Simulation summary

According to PET-OMat-S (machine-learned potential), cadmium substituting for aluminum in WAl12 in Im-3 (1 in every 24 substituted) has a substitution energy E_sub of 0.8 eV.